First-principles data

r²SCAN gives Ba3MgO (Pm-3m, No. 221) a lattice parameter a of 5.594 angstrom, a D_calc of 4.291 g cm⁻³, an avg. NN distance rNN of 3.029 angstrom and an average distance d_avg from Ba to the 2 nearest atoms of 2.797 angstrom.
r²SCAN gives Ti4Ir3RhSb4 (P-43m, No. 215) a directionally averaged hole effective mass (harmonic mean) of 0.573 m_e, a polycrystalline shear modulus in the Voigt-Reuss-Hill approximation of 69.34 GPa, a modulus of elasticity (Hill average) of 182.9 GPa, a maximum phonon frequency at Γ (simulation cell) of 284.1 cm⁻¹, a formation energy referenced to the F-43m phases of TiRhSb and TiIrSb of 0.311 meV per atom and a VRH Poisson's ratio of 0.319.
SevenNet-0 (machine-learned potential) gives ZnAlBS4 (I-4, No. 82) a frequency of the lowest Γ-point optical mode (negative values denote imaginary frequencies) of 101.3 cm⁻¹.
AM05 gives Mg4Te3S (P-43m) an electron band mass of 0.21 m_e.
PBEsol gives KInW2O8 (P-3m1) (on the lattice of RbInW2O8) a frequency of the lowest Γ-point optical mode (negative values denote imaginary frequencies) of 22.60 cm⁻¹, an average electronic part of the relative permittivity of 2.850, a directionally averaged long-wavelength refractive index of 1.688 and a birefringence (ne − no) of -0.043.
LDA predicts that HfTiPtS6 (P3m1, No. 156) (remark: doubtful: the gap is so narrow that the bands may be inverted) has a directionally averaged hole effective mass (harmonic mean) of 1.004 m_e.
r²SCAN+D3(BJ)-ATM predicts that Ba2ScAuO4 (P4/mmm) has a formation energy from the elements of -2.80 eV per atom.
PBEsol gives AuSnAs (R3m, No. 160) (remark: doubtful) a static dielectric constant of 15.1.
PET-MAD-S 1.6 (machine-learned potential) predicts that In2AlAs3 (P-3m1, No. 164) has a formation energy from the elements of -0.18 eV per atom.
PET-OMat-S (machine-learned potential) predicts that wurtzite aluminum monophosphide (P63mc, No. 186) (ε_biax = +1% in the (0001) plane) has a strain energy per atom of 2.456 meV per atom and a mean in-plane stress (negative in compression) of 1.846 GPa.
PET-OMAD-S (machine-learned potential) predicts that NaCaTeI (R3m, No. 160) has a bulk elastic modulus of 19 GPa.
MACE-MPA-0 (machine-learned potential) gives CdZn6S7 (R3m, No. 160) a single-crystal elastic constant C44 of 23.23 GPa, a VRH Poisson's ratio of 0.318, a polycrystalline P-wave velocity of 5.027 km/s, a transverse sound velocity vt of the polycrystalline aggregate of 2.597 km/s and a θD from elastic constants of 313.8 K.